Simulation summary

Q: What does r²SCAN+rVV10 give for a Ba substitutional on Zn (BaZn) in ZnMgSe2 (P-4m2, No. 115) (ordered alloy)?
A: The Bader charge of the Ba atom in charge state 0 is 1.43 e.